First-principles data

GaN, Li_Ga–O_N center, charge +1, spin 1, about C1 symmetry, nucleus: Ga with 4 N at 1.93 to 1.95 Å, 1.95 Å from the atom with the most spin, the highest in isotropic coupling's size of 3 such; DD-PBE0 on HSE06 geometries (remark: the isotropic part lacks core polarization); ⁶⁹Ga isotropic hyperfine coupling -53.4 MHz; anisotropic part (A∥ − a_iso)/2 of the ⁶⁹Ga hyperfine interaction 1.61 MHz
monoclinic Ga2O3, Li_Ga–S_O center, charge -1, spin 1/2, on the Ga site with 4 O at a mean 1.84 Å and the O site with 3 Ga at a mean 1.91 Å, about Cs symmetry, nucleus: Ga with 5 O at 1.94 to 2.13 Å and 1 S at 2.30 Å, 2.3 Å from the atom with the most spin, mean of 2 alike; DD-PBE0 on HSE06 geometries (remark: this charge is never the stable one; the isotropic part lacks core polarization); ⁶⁹Ga isotropic hyperfine coupling -71.1 MHz; anisotropic part (A∥ − a_iso)/2 of the ⁶⁹Ga hyperfine interaction -1.29 MHz